Formula  Symmetry  Case  Method  Remark  Substitution energy [eV]
Al3Ga5N4P4  R3m  C_N (site 2 of 4), 1 in 12  DFT-r2SCAN  -  2.30
Hf2Si  I4/mcm  As substituting for Si, 1 in 8  DFT-r2SCAN  -  -0.45
Co2BaS3  Cmcm  Se_S (4-fold site), 1 in 12  DFT-PBEsol  doubtful: it relaxed to a cell whose proportions differ from the given one's by over 8%  0.57
Al2In2P3As  Fmm2  Ge_As, 1 in 4  DFT-r2SCAN  -  2.00
Cd8S5SeTe2  Pmm2  Hg substituting for Cd (site 1 of 6), 1 in 16  MACE-MPA-0 (machine-learned potential)  -  0.78
Ta5Al3  Fmmm  Sn substituting for Ta (14-fold site), 1 in 20  r²SCAN+rVV10+SOC  doubtful: it includes the strain energy of another functional's geometry  1.28
MoAl5  R-3c  Bi substituting for Mo, 1 in 8  r²SCAN+SOC  -  5.74
Pt2SrBa3O9  P-3m1  K_Ba (9-fold site), 1 in 6  PET-OMAD-S (machine-learned potential)  -  3.70
Ga2AlAsSe3  Cm  Hg substituting for Al, 1 in 6  DFT-HSE06  doubtful: it includes the strain energy of another functional's geometry  2.35
Ga10PdSr2  I4/mmm  K_Sr, 1 in 4  PET-OMAD-S (machine-learned potential)  -  1.47
Ni2PdPtSi2  P4mm  Co_Ni, 1 in 8  DFT-r2SCAN  -  0.34
AgAs2  P21/c  Au_Ag, 1 in 8  r²SCAN+SOC  -  0.06
SnNi2Sb  Pmmn  Cd_Sb, 1 in 8  PET-OMat-S (machine-learned potential)  -  0.81
Rb5Hg19  I4/m  Al substituting for Hg (4-fold site), 1 in 19  DFT-r2SCAN  -  0.81
In3Hf5  P63/mcm  W_Hf (8-fold site), 1 in 20  PET-OMAD-S (machine-learned potential)  -  1.02
AgPd3Ti2  P4mm  Cd_Ag, 1 in 4  DFT-r2SCAN  -  -0.20
BaPt2Cd4  P42/mnm  Zn substituting for Cd, 1 in 16  DFT-PBEsol  -  -0.02
Sb2SeTe2  P-1  I substituting for Se (6-fold site), 1 in 6  HSE06+D3(BJ)  -  0.51
Ni4PtLa2Sb3  C222  As_Sb (5-fold site), 1 in 9  DFT-PBEsol  -  -0.64
Zn7S5Te2  P1  Sb_S (site 3 of 5), 1 in 10  DFT-PBEsol  -  2.70
HgZr  P4/mmm  Ta_Zr, 1 in 16  r²SCAN+rVV10  -  1.22
breyite (CaSiO3)  P-1  Sn substituting for Si (site 1 of 3), 1 in 6  DFT-r2SCAN  -  5.38
pyroxene-type GaBiO3  -  Zn_Bi, 1 in 8  SevenNet-0 (machine-learned potential)  -  0.74
Hg2Cd2STe3  Pmm2  P_Te (site 1 of 3), 1 in 12  PBEsol+D3(BJ)  doubtful: it includes the strain energy of another functional's geometry  1.03
Hg2Cd3Se5  Cm  In_Cd (site 2 of 2), 1 in 9  PET-OMat-S+D3(BJ) (machine-learned potential)  -  0.05
InN  F-43m  Y substituting for In, 1 in 16  PET-OMat-S (machine-learned potential)  -  -3.04
Ga6N3P2As  C222  Si_P, 1 in 4  DFT (LDA)  doubtful: it includes the strain energy of another functional's geometry  2.11
InScMgCa  F-43m  Y_Sc, 1 in 8  DFT-r2SCAN  -  -0.23
B1 magnesium selenide  -  Si_Mg, 1 in 27  DFT-PBEsol  -  2.74
Cu4RhTi  F-43m  Sc_Ti, 1 in 4  optB88-vdW  doubtful: it includes the strain energy of another functional's geometry  -0.74
SnGeSi6  Amm2  C_Ge, 1 in 4  SOGGA  -  1.74
half-Heusler PtTiGe  -  Pd_Ge, 1 in 8  DFT-HSE06  doubtful: it includes the strain energy of another functional's geometry  2.81